First-principles data

reaction Ru(Me-amd)* + O* → Ru(CH3NC(CH3)NCH2)* + OH* on Ru(10-11), Me-amd: N,N'-dimethylacetamidinate by harmonic transition-state theory on RPBE//rev-vdW-DF2 => log10 of the forward rate constant in s⁻¹ (200 °C, per site at unit coverages) -2.2, log10 of the forward rate constant in s⁻¹ (300 °C, per site at unit coverages) 0.4, log10 of the forward rate constant in s⁻¹ (400 °C, per site at unit coverages) 2.2, log10 of the backward rate constant in s⁻¹ (300 °C, per site at unit coverages) -1.1
loss of one H atom from adsorbed CCHO to the Mo(111) surface, leaving CCO* and H* by harmonic transition-state theory on r2SCAN+rVV10//rev-vdW-DF2 (remark: the same calculation in rev-vdW-DF2 missed its lab check on barriers) => log10 of the forward rate constant in s⁻¹ (200 °C) 8.5, log10 of the forward rate constant in s⁻¹ (300 °C) 9.4, log10 of the forward rate constant in s⁻¹ (400 °C) 9.9, log10 of the backward rate constant in s⁻¹ (300 °C, per site at unit coverages) 4.9
reaction Rh(EtCp)(cod)* + O* → Rh(cod)* + cyclo[C(CH2CH3)(O)CHCHCHCH]* on Rh(111), cod: 1,5-cyclooctadiene by harmonic transition-state theory on r2SCAN+rVV10//rev-vdW-DF2 (remark: the same calculation in rev-vdW-DF2 missed its lab check on barriers; the path may rise further; only an estimate, as no saddle converged; the slab's lower magnetic state isn't used) => log10 of the forward rate constant in s⁻¹ (200 °C, per site at unit coverages) 5.3, log10 of the forward rate constant in s⁻¹ (300 °C, per site at unit coverages) 6.6, log10 of the forward rate constant in s⁻¹ (400 °C, per site at unit coverages) 7.4, log10 of the backward rate constant in s⁻¹ (300 °C, per site at unit coverages) -2.9